Si(100)-(2×1):F with F–Si–Si–F dimers, surface Si atom (bonded to F and 3 Si, and to N of the adsorbate; 1.1 Å below the adsorbate-free surface's top heavy atom) beside intact adsorbed Sn(NMe2)4, coverage 0.85 per nm² by r2SCAN ΔSCF on r2SCAN+rVV10 geometries (remark: its lab check passed, but had no case like this; at best metastable, as a reacted form is lower) -> Si 2p3/2 core ionization energy (relative to the vacuum level of the surface with no adsorbate, calibrated using one experimental peak) 106.89 eV, Si 2p3/2 BE shift from the substrate signal 1.35 eV, Si 2p3/2 initial-state shift vs. the substrate line 1.07 eV, final-state term of ΔE_B(Si 2p3/2) relative to the substrate peak 0.28 eV
Hf0.5Zr0.5O2 (orthorhombic, Pca21, polar) with 3.12% of the anions replaced by Se, stress-free, one quasi-random Hf16Zr16O62Se2 cell by r2SCAN+rVV10 -> average bond length l_av of Se 2.607 angstrom
elementary step TaNI4* → TaNI3* + I* on the N-terminated (10-11) surface of ε-phase TaN by r2SCAN+rVV10//rev-vdW-DF2 (remark: this method puts whole depositions too far uphill) -> energy of reaction with all species adsorbed separately -1.51 eV
intermediate complex in the ligand exchange VOCl3 + Al(C2H5)3 → VO(C2H5)Cl2 + Al(C2H5)2Cl in the gas phase, singlet, whose only reacting bonds are the old V-Cl and the new V-C by r2SCAN-D4//ωB97X-D3(BJ) (remark: not checked against measurements) -> ΔH(298 K) relative to separated reactants -49.3 kJ/mol
TiSi (Pnma), Ga on Ti's site, rich limits set by the pure elements or spontaneous vacancies, ignoring other compounds by PBEsol on r2SCAN geometries (remark: not checked against measurements) -> dissolution energy of Ga from bulk Ga (Ti-rich) 3.57 eV, dissolution energy of Ga from bulk Ga (Si-rich) 1.86 eV
β-Si3N4(0001) with 6.0 NH2 and 6.0 NH per nm², band of the symmetric C-H stretch of CH3 bonded to C (2 modes per cell) at the reacting site after the step Ru(dmbd)(CO)3 → Ru(dmbd)(CO)2* + CO (dmbd = 2,3-dimethylbutadiene), 1.5 nm² cell by rev-vdW-DF2 (remark: the product may have lower forms) -> ⟨d⟩ of the stretching bonds 1.105 angstrom
transition state of the gas-phase ligand exchange PtH(CH3)(cod) + BH3 → PtH2(cod) + BH2CH3, singlet path; cod: 1,5-cyclooctadiene by ωB97X-D3(BJ) -> forming B–C bond length 2.31 angstrom, Mayer bond order between the bond-forming B and C atoms 0.28
fluorine-passivated α-Al2O3(0001) with 15.3 fluorine atoms per nm², ligand transfer F* + TiCl4 → Cl* + TiFCl3, which hands Cl to a top Al atom (originally bonded to 3 O and 3 F; already with 1 Cl in place of as many F), 1.37 nm² cell by r2SCAN+rVV10 -> zero-point energy contribution to the activation energy from the adsorbed state -0.03 eV, zero-point energy correction to the transition-state energy, relative to the separated reactants -0.02 eV, zero-point energy change upon adsorption prior to reaction 0.01 eV